Calculated properties

The (51-1) surface of η2-CuAl (C2/m) (ending in CuAl2 over Cu3Al) was studied in r²SCAN, where its outward displacement of the outermost Al atoms relative to the slab centre equals -0.03 Å and its outward displacement of the outermost Cu atoms relative to the slab centre equals -0.10 Å.
the CoNi$_7$Si$_8$ (010) surface (P$\bar{1}$) (outermost layer Si, subsurface Ni, Si, Ni, Ni, Si and Co) was studied in r²SCAN, where its outward displacement of the outermost Si atoms relative to the slab centre equals -0.67 Å.